Calculated properties

Ru substituting for Cu at the Σ5 (310)[001] symmetric tilt grain boundary in θ-CuAl2, 1.1 solute atoms per nm² | RPBE (remark: not checked against measurements; may include another fault beside the boundary; the solute's site lies off the boundary plane) | energy of segregation from the same kind of site in bulk CuAl₂ to the most stable site (negative if bound): -0.05 eV